CdSe₂Sn₂Te (I4/mmm, tetragonal) / WC (remark: doubtful: it includes the strain energy of another functional's geometry) / formation energy per atom: -0.38 eV/atom
AuK₃S₂ (R32, rhombohedral) / MACE-MPA-0 (machine-learned potential) / formation energy per atom: -0.79 eV/atom
Hf6CuGa2 (P-62m) / GGA-PBEsol / formation energy per atom: -0.31 eV/atom
Ni₂W (I4/mmm, tetragonal) / HSE / formation energy per atom: 0.09 eV/atom
MgHg4SSe4 (R3m) / mBEEF (remark: doubtful: it includes the strain energy of another functional's geometry) / formation energy per atom: -0.43 eV/atom
As₄Ca₃Hg₂ (C2/m, monoclinic) / r²SCAN / formation energy per atom: -0.84 eV/atom
BaO₆Ti₂Y (P4/mmm, tetragonal) / DFT-LDA (remark: doubtful: it includes the strain energy of another functional's geometry) / formation energy per atom: -3.52 eV/atom
CdHg₂Te₃ (F222, orthorhombic) / PET-OMAD-S (machine-learned potential) / formation energy per atom: -0.06 eV/atom